Calculated properties

harmonic transition-state theory on r²SCAN+rVV10//rev-vdW-DF2 predicts that the reaction CH4* → CH3* + H* on Ir(111) precovered with 7.8 CH3 per nm² (1.03 nm² cell) (remark: the same calculation in rev-vdW-DF2 missed its lab check on clean surfaces' barriers; the barrier may be too high, as the path starts above the reactants' lowest state) has a decadic logarithm of the forward rate coefficient in s⁻¹ at 200 °C of -6.7, a decadic logarithm of the forward rate coefficient in s⁻¹ at 300 °C of -3.9, a decadic logarithm of the forward rate coefficient in s⁻¹ at 400 °C of -2.0, a log10 of the reverse rate constant in s⁻¹ at 300 °C, per site at unit coverages of 7.4 and a log10 of the reactive sticking coefficient at 300 °C, neglecting site blocking by the layer of -15.5.
harmonic transition-state theory on r²SCAN+rVV10//rev-vdW-DF2 gives TaSi2(10-12), Si-terminated: cyclo[CCCHCHCH]* → CCHCHCHC* (remark: the same calculation in rev-vdW-DF2 missed its lab check on barriers; the surface itself rearranges) a decadic logarithm of the forward rate coefficient in s⁻¹ at 200 °C of 0.0, a decadic logarithm of the forward rate coefficient in s⁻¹ at 300 °C of 2.5 and a decadic logarithm of the forward rate coefficient in s⁻¹ at 400 °C of 4.3.
harmonic transition-state theory on rev-vdW-DF2 gives the surface reaction CH2NH2_ads → CH2_ads + NH2_ads at the Al/Ni-terminated (110) surface of NiAl (remark: this method missed its lab check on barriers) a decadic logarithm of the forward rate coefficient in s⁻¹ at 200 °C of 2.0, a decadic logarithm of the forward rate coefficient in s⁻¹ at 300 °C of 4.1, a decadic logarithm of the forward rate coefficient in s⁻¹ at 400 °C of 5.5 and a log10 of the reverse rate constant in s⁻¹ at 300 °C, per site at unit coverages of 3.9.
harmonic transition-state theory on optB88-vdW//rev-vdW-DF2 predicts that the reaction CH2OH* → CH2* + OH* on Mo(111) (remark: the same calculation in rev-vdW-DF2 missed its lab check on barriers) has a decadic logarithm of the forward rate coefficient in s⁻¹ at 200 °C of 10.3, a decadic logarithm of the forward rate coefficient in s⁻¹ at 300 °C of 10.8, a decadic logarithm of the forward rate coefficient in s⁻¹ at 400 °C of 11.3 and a log10 of the reverse rate constant in s⁻¹ at 300 °C, per site at unit coverages of -2.0.
harmonic transition-state theory on optB88-vdW//rev-vdW-DF2 predicts that the CH2CHC(O)CHCHCHCH + O → CH2CHC(O)CHCHCHC + OH reaction with all species adsorbed on Ni(111) (remark: the same calculation in rev-vdW-DF2 missed its lab check on barriers; close to its periodic image, so may depend on the cell's size) has a log10 of the forward rate coefficient in s⁻¹ per surface site at 200 °C, for unit coverages of the reactants of 0.4, a log10 of the forward rate coefficient in s⁻¹ per surface site at 300 °C, for unit coverages of the reactants of 2.7, a log10 of the forward rate coefficient in s⁻¹ per surface site at 400 °C, for unit coverages of the reactants of 4.3 and a log10 of the reverse rate constant in s⁻¹ at 300 °C, per site at unit coverages of 4.1.
harmonic transition-state theory on r²SCAN+rVV10//rev-vdW-DF2 gives the reaction AlH(Me-amd)* → AlH* + Me-amd* on Ru(0001) (Me-amd: N,N'-dimethylacetamidinate) (remark: the same calculation in rev-vdW-DF2 missed its lab check on barriers) a decadic logarithm of the forward rate coefficient in s⁻¹ at 200 °C of 4.2, a decadic logarithm of the forward rate coefficient in s⁻¹ at 300 °C of 5.3, a decadic logarithm of the forward rate coefficient in s⁻¹ at 400 °C of 6.0 and a log10 of the reverse rate constant in s⁻¹ at 300 °C, per site at unit coverages of 8.9.
harmonic transition-state theory on r²SCAN+rVV10//rev-vdW-DF2 gives CHC* → CH* + C* on I-precovered Rh(111) (4.0 I/nm²) (1.01 nm² cell) (remark: the same calculation in rev-vdW-DF2 missed its lab check on clean surfaces' barriers; the saddle has no imaginary mode on a rigid slab; the barrier may be too low, as DFT didn't follow the whole path; the slab's lower magnetic state isn't used) a decadic logarithm of the forward rate coefficient in s⁻¹ at 200 °C of 5.3, a decadic logarithm of the forward rate coefficient in s⁻¹ at 300 °C of 6.7, a decadic logarithm of the forward rate coefficient in s⁻¹ at 400 °C of 7.6 and a log10 of the reverse rate constant in s⁻¹ at 300 °C, per site at unit coverages of 2.1.
harmonic transition-state theory on RPBE//rev-vdW-DF2 gives the reaction Al(C2H5)3* + TiCpCl3* → Al(C2H5)3Cl* + TiCpCl2* on Al-terminated γ-TiAl(110) (remark: may include the slab's own magnetism; only an estimate, as no saddle converged) a log10 of the forward rate coefficient in s⁻¹ per surface site at 200 °C, for unit coverages of the reactants of -1.8, a log10 of the forward rate coefficient in s⁻¹ per surface site at 300 °C, for unit coverages of the reactants of 0.4, a log10 of the forward rate coefficient in s⁻¹ per surface site at 400 °C, for unit coverages of the reactants of 1.9 and a log10 of the reverse rate constant in s⁻¹ at 300 °C, per site at unit coverages of -5.6.
harmonic transition-state theory on r²SCAN+rVV10//rev-vdW-DF2 predicts that dissociation of adsorbed SiH3Cl into SiH2Cl* and H* on Si-terminated Mo5Si3(110) (remark: the same calculation in rev-vdW-DF2 missed its lab check on barriers; the barrier may be too low, as DFT didn't follow the whole path; it probably has a faster way to split) has a decadic logarithm of the forward rate coefficient in s⁻¹ at 200 °C of 12.7, a decadic logarithm of the forward rate coefficient in s⁻¹ at 300 °C of 12.7, a decadic logarithm of the forward rate coefficient in s⁻¹ at 400 °C of 12.7, a log10 of the reverse rate constant in s⁻¹ at 300 °C, per site at unit coverages of 6.4 and a reactive sticking coefficient at 300 °C (log10) of 0.0.
harmonic transition-state theory on rev-vdW-DF2 predicts that *SiBrN(CH3)2 → *N(CH3)2 + *SiBr on the Si-terminated (112) facet of tetragonal-phase MoSi2 (remark: this method missed its lab check on barriers) has a decadic logarithm of the forward rate coefficient in s⁻¹ at 200 °C of 12.3, a decadic logarithm of the forward rate coefficient in s⁻¹ at 300 °C of 12.4 and a decadic logarithm of the forward rate coefficient in s⁻¹ at 400 °C of 12.5.
harmonic transition-state theory on RPBE//rev-vdW-DF2 gives CH2CH_ads → CH2_ads + CH_ads on Mo2N(001) (β phase, Mo/N surface termination) a decadic logarithm of the forward rate coefficient in s⁻¹ at 200 °C of 6.1, a decadic logarithm of the forward rate coefficient in s⁻¹ at 300 °C of 7.2, a decadic logarithm of the forward rate coefficient in s⁻¹ at 400 °C of 8.1 and a log10 of the reverse rate constant in s⁻¹ at 300 °C, per site at unit coverages of 1.9.
harmonic transition-state theory on RPBE//rev-vdW-DF2 gives the reaction Ru(chd)(CO)3* → Ru(cyclo[CH2CHCHCHCHCH])(CO)3* + H* on Al-terminated RuAl(100) (chd: 1,3-cyclohexadiene) (remark: an adsorbed state has a lower form, perhaps behind a barrier; the barrier may be too low, as DFT didn't follow the whole path; the reactant is unbound in this method, so this means little) a decadic logarithm of the forward rate coefficient in s⁻¹ at 200 °C of 8.2, a decadic logarithm of the forward rate coefficient in s⁻¹ at 300 °C of 9.3 and a decadic logarithm of the forward rate coefficient in s⁻¹ at 400 °C of 10.0.
harmonic transition-state theory on RPBE//rev-vdW-DF2 gives Ir(CH2CHCH2)2_ads + H_ads → Ir(CH2CHCH2)_ads + CH3CHCH2_ads over IrSi(011) with Si termination (cell axes b < a < c) (remark: the saddle is only one stage's, and another may be higher; DFT didn't follow the whole path) a log10 of the forward rate coefficient in s⁻¹ per surface site at 200 °C, for unit coverages of the reactants of 5.5, a log10 of the forward rate coefficient in s⁻¹ per surface site at 300 °C, for unit coverages of the reactants of 7.1, a log10 of the forward rate coefficient in s⁻¹ per surface site at 400 °C, for unit coverages of the reactants of 8.2 and a log10 of the reverse rate constant in s⁻¹ at 300 °C, per site at unit coverages of 0.5.
harmonic transition-state theory on rev-vdW-DF2 gives the elementary step Al(CH3)2Cl2* + * → Al(CH3)2Cl* + Cl* on θ-CuAl2(001) with Al termination (remark: this method missed its lab check on barriers) a decadic logarithm of the forward rate coefficient in s⁻¹ at 200 °C of 10.8, a decadic logarithm of the forward rate coefficient in s⁻¹ at 300 °C of 11.0, a decadic logarithm of the forward rate coefficient in s⁻¹ at 400 °C of 11.2 and a log10 of the reverse rate constant in s⁻¹ at 300 °C, per site at unit coverages of 10.7.
harmonic transition-state theory on rev-vdW-DF2 predicts that the reaction SiHI3* → SiI3* + H* on Si-terminated NiSi2(111) (remark: this method missed its lab check on barriers) has a decadic logarithm of the forward rate coefficient in s⁻¹ at 200 °C of 8.9, a decadic logarithm of the forward rate coefficient in s⁻¹ at 300 °C of 9.6, a decadic logarithm of the forward rate coefficient in s⁻¹ at 400 °C of 10.2, a log10 of the reverse rate constant in s⁻¹ at 300 °C, per site at unit coverages of 0.9 and a reactive sticking coefficient at 300 °C (log10) of -2.1.
harmonic transition-state theory on r²SCAN+rVV10//rev-vdW-DF2 predicts that SiI2CH3* dissociation to CH3* and SiI2* on the Si termination of ZrSi2(021) (c < a < b setting) (remark: the same calculation in rev-vdW-DF2 missed its lab check on barriers; only an estimate, as no saddle converged) has a decadic logarithm of the forward rate coefficient in s⁻¹ at 200 °C of -4.2, a decadic logarithm of the forward rate coefficient in s⁻¹ at 300 °C of -1.2, a decadic logarithm of the forward rate coefficient in s⁻¹ at 400 °C of 0.8 and a log10 of the reverse rate constant in s⁻¹ at 300 °C, per site at unit coverages of -4.3.
harmonic transition-state theory on r²SCAN+rVV10//rev-vdW-DF2 gives the loss of iodine from Al(CH3CH(CH2)CH3)3I* to form Al(CH3CH(CH2)CH3)3* and I* on aluminum-terminated Al3Ta(110) (remark: the same calculation in rev-vdW-DF2 missed its lab check on barriers; only an estimate, as no saddle converged) a decadic logarithm of the forward rate coefficient in s⁻¹ at 200 °C of 8.2, a decadic logarithm of the forward rate coefficient in s⁻¹ at 300 °C of 9.0, a decadic logarithm of the forward rate coefficient in s⁻¹ at 400 °C of 9.6 and a log10 of the reverse rate constant in s⁻¹ at 300 °C, per site at unit coverages of 8.4.
harmonic transition-state theory on rev-vdW-DF2 gives the reaction HBr* → Br* + H* on Si-terminated Mo3Si(110) (remark: this method missed its lab check on barriers) a decadic logarithm of the forward rate coefficient in s⁻¹ at 200 °C of 12.6, a decadic logarithm of the forward rate coefficient in s⁻¹ at 300 °C of 12.5, a decadic logarithm of the forward rate coefficient in s⁻¹ at 400 °C of 12.5, a log10 of the reverse rate constant in s⁻¹ at 300 °C, per site at unit coverages of 4.8 and a reactive sticking coefficient at 300 °C (log10) of -0.1.
harmonic transition-state theory on RPBE//rev-vdW-DF2 predicts that the loss of one H atom from adsorbed CH3NH to the Cu(111) surface, leaving CH3N* and H* has a decadic logarithm of the forward rate coefficient in s⁻¹ at 200 °C of 0.5, a decadic logarithm of the forward rate coefficient in s⁻¹ at 300 °C of 2.7, a decadic logarithm of the forward rate coefficient in s⁻¹ at 400 °C of 4.3 and a log10 of the reverse rate constant in s⁻¹ at 300 °C, per site at unit coverages of 5.1.
harmonic transition-state theory on RPBE//rev-vdW-DF2 predicts that the formation of SiN(CH3)2* and an adsorbed hydrogen atom from SiHN(CH3)2* on silicon-terminated C49-type TiSi2(021) (Miller indices for a < c < b) has a decadic logarithm of the forward rate coefficient in s⁻¹ at 200 °C of 12.8, a decadic logarithm of the forward rate coefficient in s⁻¹ at 300 °C of 13.1, a decadic logarithm of the forward rate coefficient in s⁻¹ at 400 °C of 13.1 and a log10 of the reverse rate constant in s⁻¹ at 300 °C, per site at unit coverages of 6.7.
harmonic transition-state theory on optB88-vdW//rev-vdW-DF2 predicts that the reaction Ta(CO)* → Ta* + CO* on N-terminated ε-TaN(10-11) (remark: the same calculation in rev-vdW-DF2 missed its lab check on barriers) has a decadic logarithm of the forward rate coefficient in s⁻¹ at 200 °C of 2.1, a decadic logarithm of the forward rate coefficient in s⁻¹ at 300 °C of 4.2 and a decadic logarithm of the forward rate coefficient in s⁻¹ at 400 °C of 5.6.
harmonic transition-state theory on r²SCAN+rVV10//rev-vdW-DF2 gives the surface reaction CHCHCHCHC_ads → CHCHCH_ads + CHC_ads at the Al/Ir-terminated (110) surface of IrAl (remark: the same calculation in rev-vdW-DF2 missed its lab check on barriers) a decadic logarithm of the forward rate coefficient in s⁻¹ at 200 °C of 3.8, a decadic logarithm of the forward rate coefficient in s⁻¹ at 300 °C of 5.6, a decadic logarithm of the forward rate coefficient in s⁻¹ at 400 °C of 6.9 and a log10 of the reverse rate constant in s⁻¹ at 300 °C, per site at unit coverages of 2.2.
harmonic transition-state theory on rev-vdW-DF2 gives the decomposition CH2CH* → C2H2* + H* over MnP-structured RhSi (011), Si termination, axes b < a < c (remark: this method missed its lab check on barriers) a decadic logarithm of the forward rate coefficient in s⁻¹ at 200 °C of 1.5, a decadic logarithm of the forward rate coefficient in s⁻¹ at 300 °C of 3.2, a decadic logarithm of the forward rate coefficient in s⁻¹ at 400 °C of 4.5 and a log10 of the reverse rate constant in s⁻¹ at 300 °C, per site at unit coverages of 4.4.
harmonic transition-state theory on r²SCAN+rVV10//rev-vdW-DF2 predicts that the reaction Al(acac)I2* → Al(acac)I* + I* on Al/Co-terminated CoAl(110) (acac: acetylacetonate) (remark: the same calculation in rev-vdW-DF2 missed its lab check on barriers; an adsorbate has partly split; the barrier may be far too high, as the path may not begin at the reactant's lowest pose; the slab's lower magnetic state isn't used) has a decadic logarithm of the forward rate coefficient in s⁻¹ at 200 °C of 0.4, a decadic logarithm of the forward rate coefficient in s⁻¹ at 300 °C of 2.2 and a decadic logarithm of the forward rate coefficient in s⁻¹ at 400 °C of 3.5.